DFT results

DFT-r2SCAN predicts that SrHg (#221) has a K0 of 32 GPa.
DFT (LDA) gives Al3P2As (#119) (on the lattice of Ga3P2As) a K0 of 93 GPa.
SevenNet-l3i5 (machine-learned potential) gives Sn2Si3C4Ge (#8) a K0 of 142 GPa.
MACE-MPA-0 (machine-learned potential) predicts that PtCoNiSi6 (#44) has a K0 of 154 GPa.
SevenNet-0 (machine-learned potential) predicts that Sn2CSiO8 (Cmmm) has a K0 of 90 GPa.
MACE-MPA-0 (machine-learned potential) gives PbHfSi3O9 (P-6c2) a K0 of 99 GPa.
MACE-MPA-0 (machine-learned potential) predicts that TaNb4P5 (#12) has a K0 of 147 GPa.
DFT-PBE predicts that Al3As2Sb (P3m1) has a K0 of 60 GPa.